First-principles data

ordered Ga$_2$S$_{1.5}$Te$_{1.5}$ (Cm), 2D slab, 2L by r2SCAN+D3(BJ) → DOS within ~0.2 eV of E$_F$ 0.144 states/eV per atom
As1 S2 Sb2 (C2/m), indium on the antimony site (3-fold site), site fraction 1/12 by HSE06+D3 → length of lattice vector a 10.84 Å, b lattice parameter 3.969 Å, lattice parameter c 12.37 Å, avg. dopant–NN distance (3 neighbors) 2.573 Å, ΔV$_{atom}$/V$_{atom}$ 0.747 %
Au1 Nb6 Ru1 (Pm-3) by r2SCAN+SOC → DOS within ~0.4 eV of E$_F$ 0.764 states/eV per atom
Ge3 O1 Zr5 (P-31m), lead on the zirconium site (8-fold site), site fraction 1/30 by SCAN → DOS within ~0.4 eV of E$_F$ 0.455 states/eV per atom